Computed values

ordered GaP₀.₈As₀.₂ (R3m, rhombohedral); DFT-PBE; atomic volume: 21 Å³/atom
HfWN2 (P3m1); DFT-PBE; near-Fermi-level density of states (DOS, window half-width ≈ 0.2 eV): 0.254 states/eV per atom; Fermi-surface average of vF: 2.302 10⁵ m/s
Li4AgCl5 (R-3m); PET-OMAD-S (machine-learned potential); elastic tensor component C44: 15.87 GPa; Hill-averaged Poisson ratio: 0.290; isotropic aggregate VP: 4.423 km s⁻¹; S-wave velocity of the polycrystalline material: 2.404 km s⁻¹; θD from the mean sound velocity: 310.0 K
ordered HfSn₀.₅Ge₀.₅O₄ (Immm, orthorhombic), biaxial ε∥ = +0.5%, (100) plane; DFT-PBE; atomic volume: 12 Å³/atom
BaCrSb2 (I4/mmm); DFT-PBE; near-Fermi-level density of states (DOS, window half-width ≈ 0.2 eV): 0.726 states/eV per atom; largest atomic spin magnetic moment: 3.209 μ_B
HfGeSi₂O₈ (C2/m, monoclinic); PET-MAD-S 1.6 (machine-learned potential); atomic volume: 9 Å³/atom
Nb₃MoS₂Se₆ (P3m1, trigonal); DFT-PBEsol (remark: doubtful); near-Fermi-level density of states (DOS, window half-width ≈ 0.4 eV): 0.541 states/eV per atom
Bi2RuFeO6 (P4/mmm), at 8 GPa; HSEsol; largest atomic spin magnetic moment: 3.939 μ_B
ordered Hf₀.₂Zr₀.₈O₂ (I4/mmm, tetragonal), under biaxial strain of -2.25% in the (001) plane, other dimensions fixed; DFT-PBEsol; hole eff. mass (directional harmonic avg.): 0.724 m₀; strain energy: 24.77 meV atom⁻¹; direction-averaged in-plane stress σip (positive for tension): -16.58 GPa
InBNSb (R3m, rhombohedral), under uniaxial strain of +1.5% in the [112̄0] direction, other dimensions fixed; PBE+D4; near-Fermi-level density of states (DOS, window half-width ≈ 0.2 eV): 0.126 states/eV per atom
NbVO5 (Cm), at 12 GPa; PET-OMat-S (machine-learned potential); atomic volume: 13 Å³/atom
AuIn (Pm3̄m, cubic); r²SCAN+rVV10 (remark: doubtful); Fermi-surface average of vF: 10.71 10⁵ m/s
Cs₂S (dicesium sulfide) (P6₃/mmc, hexagonal); RPBE; computed smallest valence-to-conduction band gap at the same k-point: 2.053 eV
NbWSe₃Te (P3m1, trigonal); DFT (LDA); atomic volume: 21 Å³/atom
H₂YGaO₄ (Pm, monoclinic), under biaxial strain of -3% in the (001) plane, other dimensions fixed; HSEsol; computed smallest valence-to-conduction band gap at the same k-point: 5.236 eV
ScInAl₂O₆ (R3, rhombohedral), biaxial ε∥ = +1%, (112̄0) plane; MACE-MPA-0 (machine-learned potential); atomic volume: 10 Å³/atom
PbSe (lead monoselenide) (P6₃/mmc, hexagonal); rVV10; near-Fermi-level density of states (DOS, window half-width ≈ 0.2 eV): 0.031 states/eV per atom; energy relative to the rock-salt phase: 55.81 meV atom⁻¹
ZrVSi₂ (Pmmm, orthorhombic); PET-MAD-S 1.6 (machine-learned potential); enthalpy of formation: -0.3 eV atom⁻¹
VNbO₄ (P4̄m2, tetragonal); WC; net spin moment: 0.3 μ_B/atom
antifluorite dimagnesium plumbide, at the lattice parameters of Mg₂Sn; DFT-PBEsol; average nearest-neighbour interatomic distance: 2.916 Å; mean distance d_avg of the 8 nearest atoms from the Pb site: 2.916 Å
ordered AlAs₀.₅Sb₀.₅ (P3m1, trigonal), ε_[11̄00] = -1%, uniaxial; DFT (LDA); hole eff. mass (directional harmonic avg.): 0.250 m₀; strain energy: 0.760 meV atom⁻¹; axial stress under uniaxial loading (tensile positive): -0.913 GPa
Ag₂SiO₃ (silver metasilicate) (Cmcm, orthorhombic); r²SCAN+rVV10 (remark: doubtful: it relaxed to a cell whose proportions differ from the given one's by over 8%); conduction-band effective mass: 0.69 m₀
Sr2TiRuO6 (I4/m); DFT-PBEsol (remark: doubtful: it includes the strain energy of another functional's geometry); enthalpy of formation: -2.6 eV atom⁻¹
Mo₆PbSe₄S₄ (P1̄, triclinic), under biaxial strain of +1% in the (001) plane, other dimensions fixed; GFN1-xTB (tight binding); strain energy: 2.182 meV atom⁻¹; direction-averaged in-plane stress σip (positive for tension): 1.426 GPa